* amorphous 1:3:2 indium-gallium-zinc oxide, O atom (neighbours Ga at 1.89 Å (which has 5 O), Zn at 1.97 Å (4 O), In at 2.02 Å (4 O); 3.06 Å from the defect) at an O vacancy holding two H (charge 0; as two H on metals; the missing O was bonded to 2 In, 1 Ga and 1 Zn; nearest metals In at 1.6 Å, Ga at 1.8 Å, Zn at 2.7 Å, In at 3.3 Å and Ga at 3.8 Å): LAK ΔSCF on r²SCAN geometries (remark: not checked against measurements; a learned potential made the glass; the structure isn't a minimum in HSE06; includes a lasting rearrangement of the glass) ΔE<sub>B</sub>(O 1s) with respect to the pristine-film O average -0.44 eV
* low-density a-InGaZnO<sub>4</sub> model with ρ = 5.53 g·cm⁻³, O atom (neighbours Ga at 1.86 Å (which has 4 O), In at 2.20 Å (6 O), In at 2.22 Å (5 O), In at 2.29 Å (5 O)), defect-free, melt-quenched sample 1: r²SCAN ΔSCF (remark: not checked against measurements; a learned potential made the glass) ΔE<sub>B</sub>(O 1s) with respect to the pristine-film O average 0.39 eV
* amorphous Ga-Zn oxide (Ga:Zn = 1:1), O atom (neighbours Ga at 1.80 Å (which has 4 O), Zn at 1.88 Å (4 O), Zn at 2.03 Å (4 O)), defect-free, quenched sample 2: r²SCAN ΔSCF (remark: not checked against measurements; a learned potential made the glass) ΔE<sub>B</sub>(O 1s) with respect to the pristine-film O average -0.23 eV
* In<sub>2</sub>O<sub>3</sub> in the amorphous phase, O atom (neighbours In at 2.09 Å (which has 6 O), In at 2.14 Å (5 O), In at 2.17 Å (6 O), In at 2.20 Å (5 O); 3.01 Å from the defect) at an O vacancy (charge 0; the missing O was bonded to 4 In; nearest metals In at 1.6 Å, In at 1.8 Å, In at 2.2 Å, In at 2.5 Å and In at 3.6 Å): r²SCAN ΔSCF (remark: not checked against measurements; a learned potential made the glass) ΔE<sub>B</sub>(O 1s) with respect to the pristine-film O average -0.16 eV
* clean Si(100)-p(2×2) surface with asymmetric dimers, O atom (bonded to 2 Si of the surface) of reacted N2O (split into N2 (with no bond to the surface) and O (on Si)), surface coverage 0.85 nm⁻²: HSE06 ΔSCF on r²SCAN+rVV10 geometries (remark: not checked against measurements; other products may be lower) O 1s core-electron binding energy shift (ΔCEBE) relative to O bound to N in an isolated N<sub>2</sub>O molecule -5.53 eV
* monoclinic hafnium oxide, sulfur incorporated on the oxygen sublattice, charge 0, on the O site with 3 Hf at 2.04 to 2.14 Å, atom: O with 4 Hf at 2.08 to 2.26 Å, 4.3 Å from the defect: r²SCAN ΔSCF (remark: such values missed their lab check) O 1s XPS chemical shift vs. the equivalent site in the defect-free crystal 0.29 eV, O 1s XPS chemical shift vs. the mean of all oxygen sites in the defect-free crystal 0.54 eV, initial-state O 1s binding-energy shift with respect to the corresponding site in the pristine crystal 0.26 eV, screening contribution to the O 1s binding-energy shift with respect to the corresponding site in the pristine crystal 0.03 eV
* am-SiO<sub>2</sub> with a surface OH concentration of 4.1 per nm², O atom (in a molecule with no bond to the surface; bonded to C; accepting 2 H bonds from O) of intact adsorbed acetylacetone (enol), surface coverage 0.69 nm⁻²: r²SCAN ΔSCF on r²SCAN+rVV10 geometries (remark: not checked against measurements; one small patch, and a learned potential made the glass; the surface is metastable, as it has a lower form) O 1s binding energy minus that of O bonded to C in gaseous acetylacetone 0.42 eV, initial-state part of the O 1s shift (relative to O bonded to C in gaseous Hacac) 1.19 eV, final-state (screening) part of the O 1s shift (relative to O bonded to C in gaseous Hacac) -0.77 eV
* a-HfO<sub>2</sub> on a-SiO<sub>2</sub>, O atom (bonded to 1 Si at 1.64 Å and 2 Hf at 2.15 to 2.28 Å; 2.3 Å from the defect's centre; 1.2 Å into the amorphous HfO2 from the interface) at an O vacancy (charge +1; spin moment 1 μB; 2.7 Å into the amorphous HfO2 from the interface) in a stack: r²SCAN ΔSCF on HSE06 geometries (remark: atoms' shifts narrowly missed their lab check; one small model of the interface; the mean of any spin-split line; includes a wider rearrangement of the stack) O 1s binding energy shift with respect to the same atom without the defect 0.76 eV
* amorphous In-Ga-Zn oxide (In:Ga:Zn = 2:1:1), O atom (neighbours Zn at 1.98 Å (which has 5 O), In at 2.02 Å (5 O), In at 2.15 Å (6 O); 3.02 Å from the defect) at an O vacancy (charge 0; the missing O was bonded to 2 In and 1 Ga; nearest metals Ga at 1.6 Å, In at 1.9 Å, In at 2.6 Å, Zn at 2.7 Å and Zn at 2.9 Å): r²SCAN ΔSCF (remark: not checked against measurements; a learned potential made the glass) ΔE<sub>B</sub>(O 1s) with respect to the pristine-film O average -0.41 eV
* amorphous SiO2 on amorphous InGaZnO4 (model 2), O atom (bonded to 1 Ga at 1.96 Å, 2 Zn at 1.98 to 2.12 Å and 1 In at 2.09 Å; 2.9 Å from the defect's centre; 2.8 Å into the amorphous InGaZnO4 from the interface) at an O vacancy with added 2 F (charge 0; 2.0 Å into the amorphous InGaZnO4 from the interface) in a stack: r²SCAN ΔSCF on HSE06 geometries (remark: atoms' shifts narrowly missed their lab check; one small model of the interface) O 1s core-level shift with respect to the mean binding energy in the interior of a-InGaZnO<sub>4</sub> without the defect -0.40 eV
* O(2×1)/Mo(110) with threefold-hollow adsorption at θ_O = 0.5, O atom (bonded to C and Si, and to Mo of the surface) of intact adsorbed SiMe3(OMe), surface coverage 0.89 nm⁻²: r²SCAN ΔSCF on r²SCAN+rVV10 geometries (remark: not checked against measurements; at best metastable, as a reacted form is lower) core-level O 1s binding-energy shift (relative to O bonded to C and Si in gaseous SiMe3(OMe), after adding the adsorbate-free surface's work function) 0.11 eV, initial-state part of the O 1s shift (relative to O bonded to C and Si in gaseous SiMe3(OMe), after adding the adsorbate-free surface's work function) 2.66 eV, final-state (screening) part of the O 1s shift (relative to O bonded to C and Si in gaseous SiMe3(OMe), after adding the adsorbate-free surface's work function) -2.55 eV
* pristine monoclinic ZrO<sub>2</sub>(-111), O atom (bonded to C, and to Zr of the surface; O-C 1.27 Å, O-surface Zr 2.20 Å) of intact adsorbed Mo(CO)6, surface coverage 0.75 nm⁻²: HSE06 ΔSCF on r²SCAN+rVV10 geometries (remark: not checked against measurements) core-level O 1s binding-energy shift (relative to O bonded to C in gaseous hexacarbonylmolybdenum) -3.61 eV
* amorphous Al2O3 between W(110) electrodes with 6.2 more O per nm², added O atom (bonded to 6 W at 1.95 to 2.63 Å; 3.3 Å into the electrode from the electrode's outer plane) at interstitial O (3.3 Å into the electrode from the electrode's outer plane) in a stack: LAK ΔSCF on r²SCAN geometries (remark: atoms' shifts narrowly missed their lab check; one small model of the interface; the stack has a lower, rebuilt form; the shift's zero is unsure by a few tenths of an eV; includes this model's interface dipole) O 1s core-level shift relative to the mean binding energy 3 to 5.5 Å from the metal in defect-free amorphous Al<sub>2</sub>O<sub>3</sub> -0.20 eV
* hydroxylated h-La<sub>2</sub>O<sub>3</sub>(0001) with 10.0 OH nm⁻², O atom (in CH3O3S; bonded to S, and to La of the surface; accepting an H bond from O) of the adsorbed product of the step OH* + MeSO3H → O3SMe* + H2O, surface coverage 0.83 nm⁻²: PBEsol ΔSCF on r²SCAN+rVV10 geometries (remark: its lab check passed, but had no case like this; one of several forms of this termination; the surface is metastable, as it has a lower form; the substrate's O line converged slowly; the product may have lower forms; a little less sure, as it converged slowly) O 1s binding energy shift relative to the substrate peak 3.79 eV
* beta-gallium oxide [C2/m], selenium incorporated on the oxygen sublattice, charge 0, on the O site with 3 Ga at 1.84 to 1.94 Å, atom: O with 3 Ga at 1.82 to 1.91 Å, 3.2 Å from the defect: r²SCAN ΔSCF (remark: such values missed their lab check) O 1s XPS chemical shift vs. the equivalent site in the defect-free crystal 0.08 eV, O 1s XPS chemical shift vs. the mean of all oxygen sites in the defect-free crystal 0.20 eV, initial-state O 1s binding-energy shift with respect to the corresponding site in the pristine crystal 0.15 eV, screening contribution to the O 1s binding-energy shift with respect to the corresponding site in the pristine crystal -0.07 eV
* amorphous 3:1:2 indium-gallium-zinc oxide, O atom (of a hydroxyl; neighbours Zn at 2.01 Å (which has 6 O), In at 2.18 Å (5 O), In at 2.36 Å (6 O); H at 0.967 Å; 0.97 Å from the defect) at interstitial H (charge +1; as a hydroxyl; nearest metals Zn at 2.4 Å, In at 2.5 Å, Ga at 2.6 Å, Ga at 2.9 Å and In at 2.9 Å): LAK ΔSCF on r²SCAN geometries (remark: a learned potential made the glass; includes a lasting rearrangement of the glass; without the cell's charged background, about 0.2 eV higher per unit of positive charge) ΔE<sub>B</sub>(O 1s) with respect to the pristine-film O average 1.75 eV
* wurtzite ZnO [P63mc], In on Zn's site next to Mg on Zn's site, charge +1, atom: O with 1 Mg at 1.99 Å, 2 Zn at 2.01 Å and 1 In at 2.06 Å, 2.0 Å from the defect: HSE06 ΔSCF on r²SCAN geometries (remark: such values missed their lab check) O 1s binding energy shift with respect to the pristine bulk 0.85 eV
* a-Al<sub>2</sub>O<sub>3</sub> on a-InGa<sub>3</sub>Zn<sub>2</sub>O<sub>8</sub>, O atom (bonded to 2 Al at 1.78 to 1.94 Å, 1 Zn at 1.99 Å and 1 Ga at 2.29 Å; 0.5 Å into the amorphous Al2O3 from the interface) in a stack: HSE06 ΔSCF (remark: atoms' shifts narrowly missed their lab check; one small model of the interface; includes this model's interface dipole) oxygen 1s binding energy minus its average over the interior of the amorphous InGa<sub>3</sub>Zn<sub>2</sub>O<sub>8</sub> layer 0.25 eV
* amorphous 5:1:6 indium-gallium-zinc oxide, O atom (neighbours Ga at 1.86 Å (which has 4 O), In at 2.12 Å (5 O), In at 2.28 Å (6 O), In at 2.47 Å (5 O); 2.33 Å from the defect) at interstitial H (charge -1; as H on metal; nearest metals In at 1.9 Å, Zn at 1.9 Å, Zn at 2.4 Å, In at 2.5 Å and Ga at 3.2 Å): r²SCAN ΔSCF (remark: not checked against measurements; a learned potential made the glass; usually not the lowest form at this charge; without the cell's charged background, about 0.2 eV higher per unit of positive charge) ΔE<sub>B</sub>(O 1s) with respect to the pristine-film O average 0.17 eV
* HfO<sub>2</sub>-covered Ge(001), O atom (bonded to 1 Ge at 1.76 Å and 3 Hf at 2.21 to 2.60 Å; 0.9 Å into the amorphous HfO2 from the interface) in a stack: HSE06 ΔSCF (remark: atoms' shifts narrowly missed their lab check; one small model of the interface) oxygen 1s binding energy minus its average over the interior of the amorphous HfO<sub>2</sub> layer 0.56 eV
* adsorbate-free Cu(111), O atom (in O2S; bonded to S, and to Cu of the surface; one of 2 alike) of reacted SO2Cl2 (split into O2S (on Cu) and 2 × Cl (on Cu)), surface coverage 1.14 nm⁻²: PBEsol ΔSCF on r²SCAN+rVV10 geometries (remark: not checked against measurements; other products may be lower) O 1s core-electron binding energy shift (ΔCEBE) relative to O bound to S in an isolated SO<sub>2</sub>Cl<sub>2</sub> molecule once the adsorbate-free substrate's work function is added -3.68 eV